Computed values

formula  space group  system  theory  remark  result
Mo  Im-3m  Br migration by the interstitial mechanism  RPBE on rescaled r2SCAN geometries  not checked against measurements; the small cell strains the interstitial, raising its energy; the small cell strains the saddle, raising its energy  classical energy barrier to three-dimensional migration (no ZPE) 0.05 eV; ZPE-corrected 3D migration barrier (ZPE from r2SCAN) 0.03 eV
zinc-blende GeSi  F-43m  Bi on Si's site  HSE06  this method missed its lab check  most positive stable charge state 1 e; q_min (lowest stable charge state) 0.00 e